{"compound": "NbPtS2Se2", "space_group": "Pm", "system": "at 4 GPa", "method": "TPSS", "DOS within ~0.2 eV of EF [states/eV per atom]": 0.459}